Q: What does r2SCAN with spin–orbit coupling give for mobile holes (h⁺) in B2C2Y (P4/mbm, #127) (remark: The undoped crystal's own electrons and holes change the coefficient by 10 μV/K or more up to 10²¹ per cm³ at 300 K, up to 10²¹ at 600 K and up to 10²¹ at 900 K, and the second set's often at heavier doping and lower temperature too. Those values, of which some even have their sign reversed, hang on the overlap, and on giving electrons and holes the same relaxation time. r2SCAN can close a real gap. HSE06 gives these bands no gap)?
A: The Seebeck coefficient at 600 K (doping 1e+18 per cm³) is -10 μV/K, the Seebeck coefficient at 600 K (doping 1e+19 per cm³) is -10 μV/K, the Seebeck coefficient at 600 K (doping 1e+20 per cm³) is -10 μV/K and the Seebeck coefficient at 600 K (doping 1e+21 per cm³) is -11 μV/K.